Calculated properties

single Pd atom on suspended single-layer GaS with one V_S in the top face | HSE06+rVV10 on r2SCAN+rVV10 geometries (remark: not checked against measurements) | barrier to pass through the sheet from its deepest site 3.14 eV